DFT results

Q: What does DFT-r2SCAN give for Zn2SrBa [Pmc2_1]?
A: The DOS(EF) is 0.40 per eV per atom.

Task: estimate the r2SCAN + SOC result for PtFe2Ti [P4/mmm].
Answer: MAE density -2.64 MJ/m³

Q: What does DFT-r2SCAN give for AlIrSr [P4/nmm]?
A: The Vzz at the Ir nucleus is -2.42 ×10²¹ V/m² and the η of the EFG at Ir is 0.00.

Task: estimate the r2SCAN+U+rVV10 result for OsFe2Cl8 [P-1].
Answer: intralayer electron effective mass 18 m₀, electron density-of-states effective mass 15 m₀, effective density of states for electrons at T = 300 K 1.4e+21 cm^-3, separation between the lowest conduction band and the next one of the same spin 0.28 eV, effective mass of a hole (m*h) 8.6 m₀ and effective hole mass in the layer plane 13 m₀

Q: What does r2SCAN+rVV10 give for UCs2O2Br4 [P2_1/c] (at 300 K)?
A: The median heat-carrier speed is 1.0 km/s.

Q: What does DFT-r2SCAN give for Pd incorporated on the Hf site in HfO glass (atomic ratio Hf:O = 33.3:66.7) (mean over sites) (remark: the same calculation in HSE06 failed its lab check; a learned potential made the glass)?
A: The (2−/4−) level relative to the valence band maximum is 2.79 eV.

Q: What does r2SCAN with HSE06 band edges give for an Ac vacancy defect in AcSF [P4/nmm] (remark: further charges may be stable)?
A: The (3+/+) level relative to the valence band maximum is 0.46 eV and the (3+/+) level's depth below the conduction band minimum is 2.46 eV.

Q: What does DFT-r2SCAN give for GaAuV4C2 [P-6m2]?
A: The Vzz at the Au nucleus is -19.6 ×10²¹ V/m², the η of the EFG at Au is 0.00, the Au quadrupolar coupling magnitude is 259 MHz and the highest nuclear quadrupole resonance frequency of gold is 130 MHz.